crystal & system & theory & remark & shortest bond length Ir-Ir [Å] & longest bond length Ir-Ir [Å] & bond length Ir-C (to the adsorbate) [Å] \\
\hline
bare Ir(111) & surface Ir atom (bonded to 9 Ir, and to C of the adsorbate; 0.1 Å above the adsorbate-free surface's top heavy atom) beside the adsorbed product of the step Ru(EtCp)2 → Ru(EtCp)* + EtCp*, coverage 0.98 per nm² & r2SCAN+rVV10 & the product may have lower forms & 2.70 & 2.76 & 2.12 \\